[r²SCAN] cubic magnesium hafnium oxide (Mg₂HfO₄) (space group Fd3̄m): Mg RMS displacement per axis at 0 K = 0.049 Å, Hf RMS displacement per axis at 0 K = 0.028 Å, O RMS displacement per axis at 0 K = 0.053 Å
[r2SCAN+U] monoclinic silver magnesium manganese oxide (Ag₂MgMnO₄) (space group P2/m): Ag RMS displacement per axis at 0 K = 0.039 Å, Mg RMS displacement per axis at 0 K = 0.048 Å, Mn RMS displacement per axis at 0 K = 0.035 Å, O RMS displacement per axis at 0 K = 0.051 Å
[r²SCAN] olivine Tm₂ZnS₄: Tm RMS displacement per axis at 0 K = 0.035 Å, Zn RMS displacement per axis at 0 K = 0.048 Å, S RMS displacement per axis at 0 K = 0.051 Å
[r²SCAN] orthorhombic strontium nickel silicide (SrNi₂Si) (space group Pmmn): Sr RMS displacement per axis at 0 K = 0.046 Å, Ni RMS displacement per axis at 0 K = 0.043 Å, Si RMS displacement per axis at 0 K = 0.050 Å